First-principles data

Task: estimate the LDA result for Co2Mo2Ni in I4/mmm, #139 (ε_biax = +2.25% in the (110) plane).
Answer: computed energy band gap 0.00 eV